DFT results

crystal & symmetry & system & functional & remark & result \\
\hline
tetragonal Ca$_{2}$AgIn$_{8}$ & P4/mmm, #123 & Vac$_{\mathrm{Ca}}^{0}$, 33-atom supercell & PBEsol & - & DOS near E$_{F}$ (about ±0.4 eV) 0.433 states/eV per atom \\
orthorhombic BaAu$_{2}$GaSi & Cmme, #67 & Ni$_{\mathrm{Au}}$ (4-fold site), 1-in-12 replacement & r2SCAN & - & unit-cell parameter a 6.438 Å; b 6.429 Å; c-axis length 10.46 Å; doped-site bond distance d$_{avg}$, averaged over the 4 nearest neighbours 2.393 Å; change in cell volume per atom -1.293 % \\
trigonal Ca$_{3}$Cu$_{2}$Zn$_{2}$P$_{4}$ & P$\bar{3}$m1, #164 & Si$_{\mathrm{P}}$ (3-fold site), 1-in-12 replacement & PBEsol & - & energy of substitution 1.45 eV \\
hexagonal Ca$_{4}$Mg$_{3}$H$_{14}$ & P$\bar{6}$2m, #189 & Ca$_{\mathrm{Mg}}^{0}$, 63-atom cell, chemical potentials of the pure elements & PBEsol+D3(BJ) & doubtful: it includes the strain energy of another functional's geometry & E$_{f}$ -0.58 eV \\
cubic Ti$_{4}$Mn$_{16}$AlGa$_{3}$ & P$\bar{4}$3m, #215 & - & PET-OMat-S (machine-learned potential) & - & atomic volume 12.4 Å3/atom \\
tetragonal Pd$_{12}$CuIn$_{3}$ & P4/mmm, #123 & Ag$_{\mathrm{Pd}}$ (site 1 of 5), 1-in-24 replacement & rVV10 & - & DOS near E$_{F}$ (about ±0.4 eV) 0.805 states/eV per atom \\
Li3Tl & Fm-3m & - & AM05 & - & DOS near E$_{F}$ (about ±0.4 eV) 0.393 states/eV per atom \\
tetragonal FeCoAl$_{2}$ & P4/mmm, #123 & Hg$_{\mathrm{Al}}$, biaxial ε$_{∥}$ = +2.25% on (001), 12.5% Hg & PBEsol & - & unit-cell parameter a 2.894 Å; c-axis length 5.706 Å; doped-site bond distance d$_{avg}$, averaged over the 14 nearest neighbours 2.696 Å; change in cell volume per atom 2.347 % \\
GaSO3H & P-1 & - & PBEsol & - & Debye temperature from elastic constants 260.6 K \\
orthorhombic Au$_{8}$Ag$_{3}$In$_{2}$ & Cmmm, #65 & - & AM05 & - & DOS near E$_{F}$ (about ±0.4 eV) 0.303 states/eV per atom \\
CaLa2Zn & P4mm & neutral Zn vacancy, 32-atom cell & r2SCAN & - & DOS near E$_{F}$ (about ±0.4 eV) 1.123 states/eV per atom \\
M'-type gadolinium tantalate & - & Bi$_{\mathrm{Ta}}$, 1-in-4 replacement & PBEsol+U & - & total spin moment m$_{s}$ of the cell 28 Bohr magnetons; largest atomic spin magnetic moment 6.848 Bohr magnetons \\
monoclinic KMnF$_{4}$ (potassium tetrafluoromanganate(III)) & P2$_{1}$/c, #14 & (0 1 0) surface plane, film 3.8 angstroms in thickness & PBEsol & - & surface energy γ 0.27 J/m2 \\
cubic Sr$_{2}$ZrMnO$_{6}$ & Fm$\bar{3}$m, #225 & K$_{\mathrm{Sr}}$, 1-in-8 replacement & r2SCAN & not the ground state & total spin moment m$_{s}$ of the cell 12.99 Bohr magnetons; largest atomic spin magnetic moment 2.580 Bohr magnetons \\
tetragonal Ti$_{2}$NbMo$_{5}$ & I4/mmm, #139 & Nb$_{\mathrm{Mo}}^{0}$ (next to 8 Mo), 32-atom supercell & r²SCAN+D3(BJ)-ATM & - & DOS near E$_{F}$ (about ±0.4 eV) 1.002 states/eV per atom \\
GaVO4 & Cmcm & Nb substituting for V, 1 in 6 & r²SCAN-L & doubtful: it includes the strain energy of another functional's geometry & energy of substitution -0.47 eV \\
monoclinic Ba$_{2}$SI$_{2}$ & C2/m, #12 & - & rVV10 & - & hole eff. mass (directional harmonic avg.) 0.668 m₀ \\
tetragonal TaWMo$_{5}$ & I4mm, #107 & Ta$_{\mathrm{Mo}}^{0}$ (site 5 of 5), 35-atom cell, chemical potentials of the pure elements & r2SCAN & - & E$_{f}$ -0.04 eV \\
CdHg2Se2Te & Cmc21 & (100) surface, 6.6 Å film & HSE06 & doubtful: it includes the strain energy of another functional's geometry & surface energy γ 0.13 J/m2 \\
orthorhombic GdY$_{3}$Cu$_{2}$O$_{8}$ & Amm2, #38 & - & r2SCAN & - & largest atomic spin magnetic moment 6.909 Bohr magnetons \\
orthorhombic TaB (tantalum monoboride) & Cmcm, #63 & Nb$_{\mathrm{Ta}}$, 25% Nb substitution & PBEsol+DMFT & - & largest long-lived d-shell local moment in the paramagnetic state 0.064 Bohr magnetons; largest equal-time local magnetic moment of any d shell 1.676 Bohr magnetons \\
rhombohedral Ti$_{2}$VMo$_{2}$ (0001) surface & R$\bar{3}$m, #166 & film 13.5 angstroms in thickness & HSE06 & - & work function 3.43 eV \\
Nb3V8Al & P3m1 & neutral Al-on-Nb antisite (next to 4 Nb and 12 V), 36-atom cell, from the pure elements & PBEsol & - & E$_{f}$ 0.27 eV \\
Pt2PdSn6 & P-3m1 & (10-10) surface, 11.8 Å film & LDA & doubtful: it includes the strain energy of another functional's geometry & surface energy γ 0.96 J/m2 \\